r2SCAN gives Ca6RuO8 [Fm-3m, cubic] an electron DOS mass m_de of 16 m₀, an effective DOS N_c (T = 300 K) of 1.6e+21 cm^-3, a separation between the lowest conduction band and the next one of the same spin of 0.00 eV, a hole mass of 3.3 m₀, a density of states effective mass of holes of 4.3 m₀ and a valence-band effective DOS at room temperature of 2.2e+20 cm^-3.
r2SCAN+rVV10 predicts that K2Ag2ThS4 [C2/m, monoclinic] has an electron DOS mass m_de of 0.78 m₀, an effective DOS N_c (T = 300 K) of 1.7e+19 cm^-3, a splitting between the lowest and second-lowest conduction bands of 0.34 eV, a hole mass of 1.1 m₀, a density of states effective mass of holes of 2.2 m₀ and a valence-band effective DOS at room temperature of 8e+19 cm^-3.